CaMgSn in #62 | r2SCAN meta-GGA | field gradient Vzz (Ca) 0.92 ×10²¹ V/m² | field gradient's asymmetry (Ca) 0.26 | quadrupole coupling size (Ca) 0.911 MHz | highest NQR line (Ca) 0.194 MHz | field gradient Vzz (Mg) 0.44 ×10²¹ V/m² | field gradient's asymmetry (Mg) 0.59
Ni2GeTe in #59 | r2SCAN meta-GGA | quadrupole coupling size (Ge) 25.6 MHz | highest NQR line (Ge) 4.00 MHz | field gradient Vzz (Te) -5.12 ×10²¹ V/m² | field gradient's asymmetry (Te) 0.26